DFT (PBEsol) predicts that WCoCuAl (space group P4mm) has an atomic volume of 13 A^3/atom.